## trigonal Zn2MgAs2 (#164), neutral zinc vacancy (VZn)
r2SCAN+rVV10 results
net moment change per monovacancy (ΔM_vac): 0.00 Bohr magnetons

## orthorhombic TcThGe2 (#62)
r2SCAN+rVV10 results
formation energy: -0.59 eV atom⁻¹

## orthorhombic ZnAg2SiS4 (#31)
DFT-HSE06 results
computed E_gap: 2.51 eV
experiment: ZnAg2SiS4 (monoclinic, Pc): band gap 3.28 eV (direct)

## trigonal InPt2Se3 (#164)
DFT-r2SCAN results
magnetization M: 0.00 μ_B/atom